Computed values

## ordered W<sub>0.5</sub>Mo<sub>0.5</sub>Se<sub>1.5</sub>Te<sub>0.5</sub> (space group P3m1), -0.75% strain applied along the [1-100] axis
PBE+D3(BJ) results
remark: without LO-TO splitting
highest phonon wavenumber at q = 0 (without LO–TO splitting): 344 cm-1